Calculated properties

Crystal  System  Method  Remark  ΔEel for the reaction [eV]  Reaction Gibbs energy at 200 °C with all gaseous species at partial pressures of 1 bar [eV]  Reaction Gibbs energy at 300 °C with all gaseous species at partial pressures of 1 bar [eV]  Reaction Gibbs energy at 400 °C with all gaseous species at partial pressures of 1 bar [eV]
reaction Ni(tmeda)Cl2(g) + H2O(g) → Ni(s) + tmeda(g) + 1/2 O2(g) + 2 HCl(g)  tmeda: tetramethylethylenediamine  rev-vdW-DF2  this method missed its lab check, putting depositions too far uphill  3.07  1.64  1.41  1.17
the reaction Cu(dmap)2(g) + [Al(N(CH3)2)3]2(g) + 3 H2(g) → CuAl2(s) + Hdmap(g) + CH3N(CH3)CH2C(CH3)O(g) + 6 HN(CH3)2(g)  Hdmap: 1-dimethylamino-2-propanol, dmap: 1-dimethylamino-2-propoxide  r²SCAN+rVV10//rev-vdW-DF2  this method missed its lab check, putting depositions too far uphill  2.53  -0.36  -1.04  -1.70